Calculations on a (100)-cut slab of Ni1 Rb2 Sb2 (~7 Å thick, indexed on the ordered crystal's axes, outermost Sb replaced by As) with HSE12 yield an electron affinity of 0.96 eV.
Calculations on an In-on-Mg substitution (In$_{Mg}$) in Al2 Ga1 Mg1 Zn1 (space group I4mm) (substituted fraction x = 1/5) with DFT-r2SCAN yield a substitution energy of 0.54 eV.
With DFT-HSE06, we obtain for a neutral W monovacancy (V$_{W}$) (next to 3 S and 3 Te) in S1 Se1 Te2 W2 (space group P3m1) (supercell size: 24 atoms) a calculated gap between filled and empty levels of 0.035 eV.
With BEEF-vdW, we obtain for a Mg-on-Ag substitution (Mg$_{Ag}$) in Ag1 B1 Hg2 Se4 (space group I$\bar{4}$) (substituted fraction x = 1/4) (remark: doubtful: it includes the strain energy of another functional's geometry) a substitution energy of -1.87 eV.
With TASK, we obtain for Al1 As2 In2 Sb1(010) (space group Cm) (10.8 Å thick) an electron affinity of 3.45 eV.
Calculations on alpha-strontium uranate with DFT-PBEsol yield a calculated widest gap near the Fermi level of 2.083 eV and a calculated gap between filled and empty levels of 2.083 eV.
Calculations on Fe1 Ta5(101) (space group P4/mmm) (9.1 Å thick) with DFT-r2SCAN yield a work function of 3.69 eV.
Calculations on Nb5 Se4(001) (space group I4/m) (6.8 Å thick) with DFT-r2SCAN yield a mean distance to the nearest neighbour of 2.617 Å, a distance between the film's outermost nuclei of 5.583 Å and a shortest distance between two atoms of 2.590 Å.
With PET-MAD-S 1.6 (machine-learned potential), we obtain for ScCuB (space group Cmcm) (remark: without LO-TO splitting) a highest zone-center phonon of 739 cm⁻¹.
Calculations on MgCuP (space group F-43m) with DFT-PBEsol yield a formation energy of -0.38 eV per atom.
Calculations on a sheet of TaWReS6 (space group Cm) (3 layers) with HSE12s+SOC yield a calculated smallest direct gap of 1.391 eV.
With DFT-PBEsol, we obtain for In4 S3 Se3 (space group C2) a bulk modulus of 71 GPa.
With r2SCAN+SOC, we obtain for a neutral H interstitial (H$_{i}$) in Ge3 Y5 (space group Fmmm) (supercell size: 32 atoms) a density of states within about 0.4 eV of the Fermi level of 0.836 states/eV per atom.
Calculations on Mo3 Ta2(0001) (space group R$\bar{3}$m) (4.6 Å thick) with DFT-PBEsol yield a surface energy of 3.58 J/m².
With DFT-HSE06, we obtain for Ni4 P2 Ti1(001) (space group P4$_{2}$/mnm) (7.0 Å thick) (remark: doubtful: it includes the strain energy of another functional's geometry) a surface energy of 2.05 J/m².
With optB88-vdW, we obtain for Ni3 Ru1 Si2 (space group Pmc2$_{1}$) a calculated band gap of 0.00 eV.